Computed values

Formula	Space group	System	Theory	Remark	Result
WC	P-6m2	dissolved Mn, rich limits set by the pure elements or spontaneous vacancies, ignoring other compounds	RPBE on r²SCAN geometries	the same calculation in r2SCAN missed its lab check	W-rich equilibrium activation enthalpy of diffusion via V_W, with its most stable site as the zero of energy 9.62 eV; W-rich equilibrium activation enthalpy of diffusion via V_C, with its most stable site as the zero of energy 8.56 eV; C-rich equilibrium activation enthalpy of diffusion via V_W, with its most stable site as the zero of energy 9.21 eV; C-rich equilibrium activation enthalpy of diffusion via V_C, with its most stable site as the zero of energy 9.78 eV
tetragonal WSi2	I4/mmm, #139	Ag in solid solution, rich conditions defined by equilibrium with the elemental solids or by vacancy formation energies falling to zero, other intermetallic or compound phases disregarded	DFT (r2SCAN)	this method missed its lab check; may not be converged with the cell's size; this route is in doubt	W-rich equilibrium activation enthalpy of diffusion via V_W, with its most stable site as the zero of energy 11.85 eV; W-rich equilibrium activation enthalpy of diffusion via V_Si, with its most stable site as the zero of energy 2.60 eV; Si-rich equilibrium activation enthalpy of diffusion via V_W, with its most stable site as the zero of energy 9.51 eV; Si-rich equilibrium activation enthalpy of diffusion via V_Si, with its most stable site as the zero of energy 3.07 eV